DFT results

r2SCAN meta-GGA predicts that orthorhombic ZrRuSi (zirconium ruthenium silicide) [Pnma] has a CIELAB lightness L* of 76, a CIE a* of 0.00, a CIELAB b* of 2 and a C* of 2.
r²SCAN+rVV10 gives orthorhombic BaHgS2 (barium mercury sulfide) [Pmc2_1] a 11 component of the elastic stiffness tensor in Voigt notation of 72.6 GPa, a 12 component of the elastic stiffness tensor in Voigt notation of 29.9 GPa, a 13 component of the elastic stiffness tensor in Voigt notation of 26.2 GPa, a 22 component of the elastic stiffness tensor in Voigt notation of 64.1 GPa, a 23 component of the elastic stiffness tensor in Voigt notation of 33.0 GPa and a 33 component of the elastic stiffness tensor in Voigt notation of 66.9 GPa.
r2SCAN meta-GGA predicts that trigonal Y2ZrZn3 intermetallic [P-3m1] has a logarithmic derivative of the magnetic moment with respect to volume of 1.29 and a bulk modulus B of 75.5 GPa.
Experimentally, Cl2Mg (R-3m) has a band gap of 9.2 eV. r²SCAN + spin-orbit coupling gives beta-Cl2Mg a r2SCAN gap with SOC of 6.40 eV.
r2SCAN meta-GGA predicts that orthorhombic Ca2IrPtZn intermetallic [Imm2] has an imaginary part of the interband dielectric function at 3 eV of 10 and an imaginary part of the interband dielectric function at 5 eV of 5.4.
r2SCAN meta-GGA predicts that tetragonal Ni7GaSb2 (nickel gallium antimonide) [I4/mmm] has an avg. Bader vol. (Ni) of 12.3 Å3, an avg. Bader vol. (Ga) of 11.0 Å3 and an avg. Bader vol. (Sb) of 19.9 Å3.
r²SCAN + spin-orbit coupling gives monoclinic C15H23NO [C2] a valence-band spin-splitting energy of 0.00 meV and a conduction-band spin splitting Δc of 0.00 meV.
r2SCAN meta-GGA gives orthorhombic AsCu3S4 [Pmn2_1] an avg. Bader vol. (Cu) of 13.4 Å3, an avg. Bader vol. (As) of 15.5 Å3 and an avg. Bader vol. (S) of 22.2 Å3.
r2SCAN meta-GGA gives Ca2Cu(PO4)2 [P-1] a valence band effective density of states Nv at room temperature of 5.9e+20 cm^-3, a valence-band separation Ev1 − Ev2 within the VBM spin channel of 0.68 eV and an energy separation between the spin-up and spin-down valence-band maxima of 0.43 eV.
r²SCAN+rVV10 predicts that tetragonal KRuP (potassium ruthenium phosphide) [P4/nmm] has a Ru 4d projected DOS at the Fermi level (states/eV per Ru atom) of 0.48 and a P 3p projected DOS at the Fermi level (states/eV per P atom) of 0.25.
r2SCAN meta-GGA predicts that hexagonal HoZn5 intermetallic [P6_3/mmc] has a plasma energy of 3.01 eV, a r.m.s. Fermi speed of 4.93 ×10⁵ m/s, a ρ0 × λ of 28.9 ×10⁻¹⁶ Ω m², a lowest free-carrier plasma energy of 3.00 eV, a maximum plasma energy ħω_p of 3.04 eV and a resistivity × MFP along the best axis of 28.3 ×10⁻¹⁶ Ω m².
r2SCAN meta-GGA gives Hf5TaSi4 [P4/m] a CIELAB lightness L* of 75, a CIE a* of 0.00, a CIELAB b* of 4 and a C* of 4.
r²SCAN+rVV10 gives the 121Sb Mössbauer spectrum of AuSb5 [C2/m] an average isomer shift relative to InSb of -2.25 mm/s.
r2SCAN meta-GGA predicts that rhombohedral Cs2O6Se2Sr [R-3m] has a 11 component of the elastic stiffness tensor in Voigt notation of 74.3 GPa, a 12 component of the elastic stiffness tensor in Voigt notation of 32.6 GPa, a 13 component of the elastic stiffness tensor in Voigt notation of 18.4 GPa, a 33 component of the elastic stiffness tensor in Voigt notation of 43.7 GPa, a 44 component of the elastic stiffness tensor in Voigt notation of 12.2 GPa and a 14 component of the elastic stiffness tensor in Voigt notation of -5.0 GPa.
r2SCAN meta-GGA predicts that rhombohedral BaMg12Au6 intermetallic [R-3m] has a Ba 5p electron count per atom (filled states) of 6.0, a centre of gravity of the occupied Ba 5p states with respect to the Fermi energy of -14.26 eV, an Au 5d electron count per atom (filled states) of 9.8 and a centre of gravity of the occupied Au 5d states with respect to the Fermi energy of -5.08 eV.
r2SCAN meta-GGA predicts that monoclinic Cu2InF8 (copper indium fluoride) [C2/m] has a ΔHf of -2.08 eV atom⁻¹.